Simulation summary

crystal; symmetry; case; functional; remark; result
bare MgO(100); -; reaction AlMe3 → AlMe2* + Me* (dissociative adsorption), 1.41 nm² cell; HSE06-D3(BJ)//r2SCAN+rVV10; not checked against measurements; "E_ads of the unreacted molecule (negative = bound) -2.31 eV; overall reaction energy, from the separated reactants to the product -0.25 eV"
the aqueous cleavage of the Si-O bond of Si(OH)2F-OH by two HF; -; 3 further explicit waters, etchant at 1 mol/L, its parts already together, associative path; r2SCAN-D4/SMD//B3LYP-D4; this method missed its lab check; "G(reactant complex) − G(separated reactants) at 25 °C 13.1 kJ mol⁻¹; ΔG‡(TS1) relative to separated reactants (Si–F formation + 4 H transfers, 25 °C) 36.7 kJ mol⁻¹; relative Gibbs energy of the intermediate adduct (25 °C, separated reactants taken as zero) 10.7 kJ mol⁻¹; ΔG_TS2 relative to the free reactants (Si-O breaking, T = 25 °C) 23.2 kJ mol⁻¹; free energy of the product complex with respect to the isolated reactants at 25 °C -13.8 kJ mol⁻¹"
alpha-quartz SiO2; P3221; Ga on Si's site next to P on Si's site, in its lowest form at each charge; DFT-HSE06; not checked against measurements; "charge-state +1 relaxation volume, Fermi level pinned to the valence band edge -1.1 Å3; relaxation volume ΔV_rel of the +1 charge state, Fermi energy at the conduction band edge 15.7 Å3"
bare Mo(110); -; ordered monolayer of the carboxylic acid C8H8O2 (R-COOH → RCOO* + ½ H2, R = benzyl), 4.77 molecules per nm², 2 per cell; rev-vdW-DF2; "this kind of calculation missed its lab check; a carboxylate has bent over, and binds through its carbon too"; SAM thickness (uncoated surface's top atom to molecules' top atom, H atoms excluded) 7.2 angstrom
bond scission of adsorbed SiF₂ that gives SiF* and F* on platinum (111); -; -; rev-vdW-DF2; -; "length of the breaking F-Si bond in the transition state 2.81 angstrom; imaginary frequency of the transition state (magnitude, rigid slab) 25 cm-1; transition-state net Bader charge of the adsorbate 0.79 e; ZPE difference between transition state and initial state -0.03 eV"
N on O's site in amorphous Ga-Zn oxide (Ga:Zn = 5:1); -; at an O site originally bonded to Ga at 1.81 Å, Ga at 1.92 Å, Zn at 2.02 Å; DFT-r2SCAN; "a learned potential made the glass; not checked against measurements, and a related check on crystals missed; one site in one model"; "energy change on filling the oxygen vacancy from ½N₂ (charge 0 before and -1 after, Fermi level at the conduction band edge, negative if favourable) -0.35 eV; energy change on filling the oxygen vacancy from ½N₂ (charge +2 before and -1 after, Fermi level at the conduction band edge, negative if favourable) -1.13 eV"
a-InGaO (In:Ga = 1:2); -; O atom (bonded to 3 Ga at 1.85 to 2.02 Å), sample 7, generated by quenching, no defect introduced; r2SCAN with semicore states; "such values missed their lab check; a learned potential made the glass"; C_Q(¹⁷O) 6.21 MHz
amorphous Ga-Zn oxide (Ga:Zn = 1:5); -; O atom (bonded to 2 Ga and 2 Zn at 1.86 to 2.17 Å), defect-free, quenched sample 6; LAK on r2SCAN geometries; "such values missed their lab check; a learned potential made the glass"; C_Q(¹⁷O) 3.63 MHz
amorphous mixed oxide of indium, gallium and zinc in the atomic proportions 1:4:1; -; "O atom (bonded to 2 Ga and 1 Zn; 3.01 Å from the defect) at interstitial H (charge -1; as a hydroxyl; nearest metals Ga at 2.4 Å, Zn at 2.5 Å, Ga at 2.8 Å, In at 2.8 Å and Zn at 3.0 Å)"; DFT-r2SCAN; "such values missed their lab check; a learned potential made the glass; metals trap two of the electrons, and in HSE06 such forms are almost never as stable as charge +1"; "C_Q(¹⁷O) 4.69 MHz; asymmetry η_Q of the quadrupole coupling tensor 0.71"
a-InGaO (In:Ga = 1:1); -; "In atom (bonded to 5 O; 3.43 Å from the defect) at an O vacancy (charge 0; the missing O was bonded to 1 In and 2 Ga; nearest metals Ga at 1.5 Å, In at 1.6 Å, Ga at 2.6 Å, Ga at 3.3 Å and In at 3.4 Å)"; DFT-r2SCAN; "such values missed their lab check, which had only other elements; a learned potential made the glass; the sign means little, as η is near 1"; "QCC C_Q for In-115 -234 MHz; asymmetry η_Q of the quadrupole coupling tensor 0.95"
the aqueous cleavage of the Ge-O bond of Ge(GeH3)3-OGeH3 (a cluster model of germanium's native oxide) by HF2⁻; -; 3 further explicit waters, etchant at 1 mol/L, associative path; LC-ωPBE-D3(BJ)/SMD//B3LYP-D4; this method missed its lab check; "G(reactant complex) − G(separated reactants) at 25 °C 24.6 kJ mol⁻¹; relative Gibbs energy of the intermediate adduct (25 °C, separated reactants taken as zero) 38.8 kJ mol⁻¹; Gibbs energy of the second transition state relative to the separated reactants (Ge-F forms, Ge-O breaks and H transfer, 25 °C) 64.1 kJ/mol; free energy of the product complex with respect to the isolated reactants at 25 °C 22.5 kJ mol⁻¹"
Si; #227; ordered alloy with zinc at a site fraction x = 1/16 on the silicon sublattice, modeled as electrically neutral Si₁₅Zn in a F4̄3m cell; DFT-r2SCAN; good to about 1 Å³; volume change per Zn atom relative to the pure host 1.4 Å3
zinc-blende GaAs; F-43m; As on Ga's site next to C on As's site, charge -1, atom: As with 1 C at 2.05 Å and 3 As at 2.64 to 2.72 Å, part of the defect; r2SCAN ΔSCF; "such values missed their lab check; one k-point can split like atoms by about 0.3 eV"; "As 3d core-level binding energy shift from the defect-free crystal 0.54 eV; initial-state contribution to the As 3d core-level shift relative to the perfect crystal 0.70 eV; core-hole screening component of the arsenic 3d XPS chemical shift vs. the defect-free crystal -0.16 eV"
clean amorphous Al₂O₃; -; "O atom (in CH3O; bonded to C, and to Al of the surface; accepting an H bond from O) of reacted MeOH (split into CH3O (on Al) and H (on O)), surface concentration Γ = 0.90 nm⁻²"; PBEsol ΔSCF on r2SCAN+rVV10 geometries; "not checked against measurements; one small patch, and a learned potential made the glass; other products may be lower"; O 1s BE shift from O bonded to H and C in methanol vapor -1.77 eV
baddeleyite-type HfO₂; -; fluorine–calcium complex (FO–CaHf), charge 0, spin 1/2, on the O site with 3 Hf at a mean 2.08 Å, about C1 symmetry, nucleus: Hf with 7 O at 2.04 to 2.24 Å, 3.19 Å from the atom with the most spin; DD-PBE0 on HSE06 geometries; this charge is never the stable one; N↑ − N↓ in the atom's Voronoi cell -0.003 electrons
TiN(001)–amorphous Al₂O₃–TiN(001) junction with O added at an areal density of 5.2 nm⁻²; -; "O on N's site (4.3 Å into the electrode from the electrode's outer plane; nearest its centre are O at 0.0 Å, Ti at 2.2 Å and Ti at 2.2 Å) in a stack"; PBEsol on r2SCAN geometries; "atoms' shifts narrowly missed their lab check; one small model of the interface; the stack has a lower, rebuilt form"; "initial-state ΔBE(Ti 2p) due to the defect (avg. of 4 atoms, lower ΔBE of 2 site types 2.2 Å from defect center) 0.01 eV; defect-induced Ti 2p XPS binding energy shift in the initial-state approximation, averaged over the 2 atoms forming the higher-valued of 2 sets located 2.2 Å from the center of the defect 0.14 eV; average initial-state N 1s BE shift due to the defect for 10 atoms 3.0 Å from its center 0.06 eV"
AlN; -; hydrogen–titanium complex (Hᵢ–Ti_Al), charge -2, spin 1, about Cs symmetry, nucleus: Al with 4 N at 1.85 to 1.90 Å, 3.13 Å from the atom with the most spin; r2SCAN on HSE06 geometries; -; "²⁷Al quadrupolar coupling constant -3.21 MHz; N↑ − N↓ in the atom's Voronoi cell 0.008 electrons"
TaC; #225; under uniaxial tension along [111], all other stress components relaxed; DFT-r2SCAN; -; frequency of the softest non-translational phonon mode in a small supercell under 10% tensile strain (negative values denote imaginary modes) 1.16 THz
H/Ge(111) at a coverage of one H on every top-layer Ge atom; -; etch step (*Ge)GeHF2 + HF(g) → *GeH + GeHF3(g) (HF breaking the last Ge-Ge back bond), simulation cell of 1.25 nm²; r2SCAN+rVV10; its k-points omit Γ, so the gap may be too wide; lowest unoccupied energy level of the slab relative to vacuum after the reaction step and removal of any gaseous product -3.20 eV
IrAl; #221; isolated 0.43 nm thick (111) slab, 5-atomic-layer slab, Al termination on both surfaces, 300 K, current ∥ [12̄1]; PBEsol + non-self-consistent spin-orbit coupling on rescaled r2SCAN geometries; not checked against measurements; Sharvin conductance per unit width with E_F shifted by +0.2 eV 1.83 G₀/nm
Al(111) with adsorbed RuO₄ and no other surface species or termination layer; -; 0.91 intact molecules per nm²; rev-vdW-DF2; "the same calculation in r2SCAN+rVV10 missed its lab check; at best metastable, as a reacted form is lower in r2SCAN+rVV10"; adsorbate binding energy E_b (more negative = stronger binding) -4.95 eV
thermal Ni(iPr-dad)2/O₂/H₂ ALD process for Ni on Ni(111); -; doses: 10 Pa for 2 s then 100 Pa for 10 s then 100 Pa for 10 s, with 5 s purges, iPr-dad: 1,4-diisopropyl-1,4-diazabutadiene; a mean-field microkinetic model on optB88-vdW//rev-vdW-DF2 (worse than guessing on published processes); "this model missed its lab check; the model has no sink for the precursor's carbon, so any that stays limits growth; no sign that the precursor is stable"; maximum ALD window temperature in a 50–400 °C scan 400 °C
subsurface O migration toward the (111) surface of Ir; -; weakest-bound O_ads of 9 per cell (15.5 atoms nm⁻²), starting 2.15–4.3 Å below the surface and ending in the first 2.15 Å below it, both at minimum-energy sites, coadsorbates staying on the surface; RPBE + harmonic transition-state theory on rescaled rev-vdW-DF2 geometries and vibrations; "not checked against measurements; a lower route may have been missed; the saddle leads to a state with a displaced host atom"; "log10 k (k in s⁻¹) at 200 °C -9.4; log10 k (k in s⁻¹) at 300 °C -5.5; log10 k (k in s⁻¹) at 400 °C -2.7"
InGaZnO₄:Sc (R3m) at a doping concentration of 7.7×10²⁰ cm⁻³ (6.25% of Zn replaced); -; crystalline, separate Ga and Zn layers, periodic dopants (q = 0), undoped r2SCAN cell, w/o SOC; TASK on r2SCAN geometries; the same calculation in HSE06 missed its lab check; "calculated change in E_g on adding as many electrons to the undoped host in jellium -0.023 eV; blue shift of the absorption edge of the undoped host at the same electron concentration in jellium 0.906 eV; optical effective mass m*_opt of the dopant-free host with as many extra electrons and a uniform neutralizing background 0.399 m₀; intraband plasma frequency of the pure host at equal electron doping with a homogeneous neutralizing background 1.63 eV"